Computed values

Compound  Symmetry  Case  Functional  Remark  Defect formation energy [eV]  observed
monoclinic yttrium aluminum silicide (Y₂AlSi₂)  C2/m  neutral missing Al atom (V_Al), 35-atom supercell at +1.5% equibiaxial strain parallel to (001), pure elements as reservoirs  MACE-MPA-0 (machine-learned potential)  -  1.7  -
cubic Y-Th compound YTh₃  Pm-3m  neutral missing Y atom (V_Y), 32-atom supercell, Th-rich conditions  r²SCAN  doubtful  2.1  -
monoclinic sodium chromium oxide (NaCrO₂)  C2/m  neutral native O interstitial (Oᵢ), 32-atom cell, chemical potentials of the pure elements  GGA-PBE  doubtful: it includes the strain energy of another functional's geometry  2.6  -
GaAlN2  P3m1  neutral Ga vacancy, 36-atom cell, from the pure elements  GGA-PBEsol  -  7.8  -
monoclinic Zn₄S₂SeTe  Pm  neutral missing Zn atom (V_Zn) (site 2 of 4), 32-atom cell, chemical potentials of the pure elements  GGA-PBE  -  2.8  -
triclinic indium gallium aluminum antimonide (InGaAlSb₃)  P1  neutral Ga on the In site (Ga_In) (site 1 of 2), 24-atom cell, chemical potentials of the pure elements  PET-OMAD-S (machine-learned potential)  -  -0.1  -
rhombohedral Ni-Fe compound NiFe  R-3m  neutral Fe on the Ni site (Fe_Ni), 32-atom supercell, Fe-rich conditions  GGA-PBEsol  -  0.2  -
rhombohedral lithium niobium bismuth oxide (Li₂NbBiO₆)  R3  neutral missing Bi atom (V_Bi), 40-atom cell, chemical potentials of the pure elements  MACE-MPA-0 (machine-learned potential)  -  5.0  -
rhombohedral magnesium zinc oxide (Mg₃Zn₂O₅)  R-3m  neutral missing Zn atom (V_Zn), 40-atom cell, chemical potentials of the pure elements  PET-OMat-S (machine-learned potential)  -  4.7  -
WNbS2Se2  P3m1  neutral Se-on-S antisite (next to 3 Nb), 24-atom cell, from the pure elements  optB86b-vdW  doubtful: it includes the strain energy of another functional's geometry  0.6  -
rhombohedral GeSi₂N₄  R3m  neutral missing N atom (V_N) (site 1 of 4), 28-atom cell, chemical potentials of the pure elements  r²SCAN  doubtful: it includes the strain energy of another functional's geometry  3.6  -
orthorhombic Sr₄Au₄AsPBi₂  Imm2  neutral missing Au atom (V_Au) (next to 2 As and 1 P), 24-atom cell, chemical potentials of the pure elements  GGA-PBEsol  doubtful  0.7  -
monoclinic magnesium zinc oxide (MgZn₇O₈)  Pm  neutral missing O atom (V_O) (site 2 of 8), 32-atom cell, chemical potentials of the pure elements  RPBE  doubtful: it includes the strain energy of another functional's geometry  3.7  -
CuPt-ordered In₂AsSb  -  neutral As on the Sb site (As_Sb), 28-atom cell, chemical potentials of the pure elements  MACE-MPA-0 (machine-learned potential)  -  -0.3  -
Mg3CdO4  Pm-3m  neutral Mg-on-Cd antisite, 32-atom cell, from the pure elements  PET-OMat-S (machine-learned potential)  -  -4.4  -
rhombohedral In₄PAs₃  R3m  neutral missing As atom (V_As) (site 1 of 3), 32-atom cell, chemical potentials of the pure elements  GGA-PBE  doubtful: it includes the strain energy of another functional's geometry  2.0  -
TiSi  Cmmm  neutral H interstitial, 32-atom cell, Ti-rich  RPBE  doubtful: it includes the strain energy of another functional's geometry  0.8  -
trigonal Ca₃Ag₃P₂As  P3  neutral missing P atom (V_P) (next to 6 Ag and 3 Ca), 27-atom cell, chemical potentials of the pure elements  rSCAN  doubtful: it includes the strain energy of another functional's geometry  2.3  -
rhombohedral magnesium tin antimonide (MgSnSb₂)  R3m  neutral missing Mg atom (V_Mg), 28-atom cell, chemical potentials of the pure elements  SevenNet-l3i5 (machine-learned potential)  -  1.5  -
monoclinic Na-Li-Ag compound NaLiAg₆  C2/m  neutral Ag on the Na site (Ag_Na), 32-atom cell, chemical potentials of the pure elements  GGA-PBE  -  0.0  -
monoclinic Mo₄Se₇Te  Pm  neutral missing Se atom (V_Se) (site 5 of 7), 24-atom cell, chemical potentials of the pure elements  vdW-DF-C09  doubtful: it includes the strain energy of another functional's geometry  3.3  -
orthorhombic Si₄C₃Ge  Amm2  neutral missing Si atom (V_Si) (next to 3 C), 32-atom cell, chemical potentials of the pure elements  GGA-PBE  -  -0.5  -
hexagonal calcium copper phosphide (CaCuP)  P6₃/mmc  neutral native P interstitial (Pᵢ), 24-atom cell, chemical potentials of the pure elements  LAK  doubtful: it includes the strain energy of another functional's geometry  2.4  -
SC16 GaAs  -  neutral missing As atom (V_As), 32-atom supercell, As-rich conditions  GGA-PBE  doubtful: it includes the strain energy of another functional's geometry  1.6  -
Hf2TiC3  P-3m1  neutral C vacancy (next to 6 Hf), 24-atom cell, from the pure elements  GGA-PBE  doubtful: it includes the strain energy of another functional's geometry  1.4  -
monoclinic Ge₅Si₁₁  Pm  neutral native Ge interstitial (Geᵢ), 32-atom supercell, Si-rich conditions  GGA-PBE  doubtful: it includes the strain energy of another functional's geometry  3.8  -
rhombohedral chromium niobium carbide (CrNbC₂)  R-3m  neutral O at an interstitial site (Oᵢ), 28-atom cell, chemical potentials of the pure elements  GGA-PBE  -  3.0  -
HfSiC2  R3m  neutral Hf vacancy, 28-atom cell, from the pure elements  DFT-LDA  doubtful: it includes the strain energy of another functional's geometry  7.9  -
beta-tin Si  I41/amd  neutral Si vacancy, 32-atom cell, from the pure elements  GGA-PBEsol  -  1.1  Si (Fd-3m): vacancy formation energy = 3.6 eV (EPR)
orthorhombic Ag-Cu-Sn compound AgCu₅Sn₂  Pmm2  neutral missing Sn atom (V_Sn) (site 2 of 2), 32-atom cell, chemical potentials of the pure elements  GGA-PBEsol  -  1.8  -
hexagonal zirconium nitride (ZrN)  P6₃/mmc  neutral native N interstitial (Nᵢ), 36-atom supercell, Zr-rich conditions  r²SCAN  doubtful: it includes the strain energy of another functional's geometry  7.1  -
SiGe  P3m1  neutral Si interstitial, 36-atom cell, Si-rich  r²SCAN  doubtful: it includes the strain energy of another functional's geometry  3.4  -